When interstitial Cl in amorphous In-Ga-Zn oxide (In:Ga:Zn = 1:3:2) (at a site where it rests at charge -1 as a chloride ion, with Cl bonded to Zn at 2.37 Å, Ga at 2.60 Å, In at 2.89 Å, Fermi level at the conduction band minimum, against ½Cl2) is calculated with DD-PBE0 (remark: a learned potential made the glass; not checked against measurements; one site in one model), the defect formation energy, q = -1 is -1.91 eV.

We ran r2SCAN+rVV10//rev-vdW-DF2 on Ru(cyclo[C(CH2CH2)CHCHCHCHCH])(chd) adsorbed on Ru(10-15) (chd: 1,3-cyclohexadiene) (remark: the same calculation in rev-vdW-DF2 missed its lab check; a bond is so stretched that an adsorbate may be little more than its pieces; some starts fell apart, so it may be short-lived) and found that its formation energy relative to Ru(s), CH4(g) and H2(g) is 11.20 eV.

When Al(CH3)3Cl adsorbed on the Mo(110) surface is calculated with RPBE//rev-vdW-DF2 (remark: the same calculation in rev-vdW-DF2 missed its lab check; a pose with a barely broken bond is lower; some starts fell apart, so it may be short-lived), the formation energy w.r.t. Al(s) + CH4(g) + HCl(g) + H2(g) is 0.61 eV.

We ran r2SCAN on interstitial Cl in amorphous Ga-Zn oxide (Ga:Zn = 1:5) (at a site where it rests at charge -1 as a chloride ion, with Cl bonded to Zn at 2.25 Å, Zn at 2.62 Å, Fermi level at the conduction band minimum, against ½Cl2) (remark: a learned potential made the glass; not checked against measurements; one site in one model) and found that its defect formation energy, q = -1 is -1.61 eV.

When F on O's site in amorphous InGaZnO4 (cooled at 270 K/ps) (at an O site originally bonded to Zn at 1.87 Å, Zn at 1.98 Å, In at 2.08 Å, In at 2.22 Å, Fermi level at the conduction band minimum, against ½F2 and ½O2) is calculated with HSE06 (remark: a learned potential made the glass; not checked against measurements; one site in one model), the defect formation energy, q = +1 is -0.50 eV.

When a N2_i molecule in a-In-Ga-Zn-O at an In:Ga:Zn atomic ratio of 10:1:1 (at a site beside a void where it rests at charge 0 as an N2 molecule, with N bonded to In at 2.61 Å, In at 2.63 Å, and N bonded to Zn at 2.23 Å, Fermi level at the conduction band minimum, against N2 gas) is calculated with r2SCAN (remark: a learned potential made the glass; not checked against measurements; without dispersion; one site in one model), the defect formation energy, q = 0 is 1.12 eV.

When CH2CHCHCH adsorbed on the Rh(111) surface is calculated with r2SCAN+rVV10//rev-vdW-DF2 (remark: the same calculation in rev-vdW-DF2 missed its lab check; the slab's lower magnetic state isn't used), the ΔE_form (ref. CH4(g) and H2(g)) is 3.12 eV.

When Al(CH3CH(CH2)CH3)(EtCp) adsorbed on Al/Ir-terminated IrAl(110) is calculated with rev-vdW-DF2 (remark: this method missed its lab check), the formation energy relative to Al(s), CH4(g) and H2(g) is 6.17 eV.

We ran rev-vdW-DF2 on c-[CH(SiH)CHCHCHCH] adsorbed on CoSi2(111) with Si termination (remark: this method missed its lab check) and found that its ΔE_form with SiH4, CH4 and H2 gases as the energy reference is 4.73 eV.

We ran rev-vdW-DF2 on Pt(PF3)2 on the Si-terminated PtSi(011) surface (axes b < a < c) (remark: this method missed its lab check) and found that its formation energy w.r.t. Pt(s) + HF(g) + PH3(g) + H2(g) is -5.26 eV.

We ran HSE06 on interstitial O near the interface of HfO2/SiO2 on Si(001) (3.5 Å into the Si from interface 1, the upper (001) face of Si against SiO2, bonded to 2 Si at charge 0, Fermi level at the VBM of Si, against O2 molecules) (remark: one site in one model; not converged with the cell's size; not checked against measurements) and found that its formation energy (q = 0) is -2.99 eV.

When NHCHCHN adsorbed on NiAl(110) exposing both Al and Ni atoms is calculated with rev-vdW-DF2 (remark: this method missed its lab check), the ΔE_form with NH3, CH4 and H2 gases as the energy reference is 2.52 eV.

When CH2CH2CHC adsorbed on Ir(211) is calculated with rev-vdW-DF2 (remark: this method missed its lab check), the ΔE_form (ref. CH4(g) and H2(g)) is 2.63 eV.

When CH3CH2CH2C adsorbed on Si-terminated hexagonal MoSi2(10-11) is calculated with RPBE//rev-vdW-DF2 (remark: the same calculation in rev-vdW-DF2 missed its lab check), the ΔE_form (ref. CH4(g) and H2(g)) is 3.94 eV.

We ran r2SCAN+rVV10//rev-vdW-DF2 on Mo(NH2)Br2 on β-Mo2N(001) with both Mo and N atoms in the terminating layer (remark: the same calculation in rev-vdW-DF2 missed its lab check; some starts fell apart, so it may be short-lived) and found that its formation energy w.r.t. Mo(s) + HBr(g) + NH3(g) + H2(g) is -4.36 eV.

We ran r2SCAN+rVV10//rev-vdW-DF2 on SiH2Cl adsorbed on Ni/Si-terminated NiSi(111) precovered with 1.7 CH2CHCH2 per nm² (1.16 nm² cell) (remark: the same calculation in rev-vdW-DF2 missed its lab check on clean surfaces) and found that its ΔE_form with SiH4, HCl and H2 gases as the energy reference is -1.90 eV and its adsorption energy relative to that on the clean surface (positive = destabilized) is -0.02 eV.